Within r²SCAN ΔSCF on r²SCAN+rVV10 geometries, a surface Zr atom (bonded to 6 O, and to N of the adsorbate; 0.8 Å below the adsorbate-free surface's top heavy atom; one of 2 alike) beside intact adsorbed Zr(NMe2)4 on bare monoclinic-phase ZrO2 (-111) substrate (coverage 0.75 per nm²) (remark: its lab check passed, but had no case like this; its calibration, in a metal, may not carry over; at best metastable, as a reacted form is lower; less sure for a transition metal in a compound) is found to have an E_B(Zr 3d5/2) (adsorbate-free surface E_vac = 0, calibrated to one experimental line) of 186.46 eV.
A Zr atom (in C11H24N3Zr; bonded to 3 N and 5 C, and to O of the surface) of reacted ZrCp(NMe2)3 (turned into C11H24N3Zr (with H from the slab, on O)) on β-Si3N4(0001) surface with 6.0 OH and 6.0 NH groups per nm² (coverage 0.67 per nm²) was studied in r²SCAN ΔSCF on r²SCAN+rVV10 geometries (remark: its lab check passed, but had no case like this; the surface is metastable, as it has a lower form; its calibration, in a metal, may not carry over; other products may be lower; less sure for a transition metal in a compound), where its E_B(Zr 3d5/2) (adsorbate-free surface E_vac = 0, calibrated to one experimental line) equals 186.08 eV.